First-principles data

ZnO, Sn_Zn–v_Zn complex, charge +1, spin 1/2, about C1 symmetry, nucleus: Zn with 4 O at 1.97 to 1.98 Å, 3.55 Å from the atom with the most spin; DD-PBE0 on HSE06 geometries (remark: the isotropic part lacks core polarization); a_iso(⁶⁷Zn): -2.00 MHz; ⁶⁷Zn dipolar hyperfine coupling T (A∥ = a_iso + 2T): -0.12 MHz
InGaZnO4 (P2/m), Fe_Ga defect, Ga and Zn ordered in rows, charge +1, spin 2, about Cs symmetry, nucleus: Zn with 4 O at 1.97 to 2.00 Å, 3.33 Å from the atom with the most spin, mean of 2 alike; PBEsol on HSE06 geometries (remark: the isotropic part lacks core polarization); a_iso(⁶⁷Zn): 2.40 MHz; ⁶⁷Zn dipolar hyperfine coupling T (A∥ = a_iso + 2T): 0.45 MHz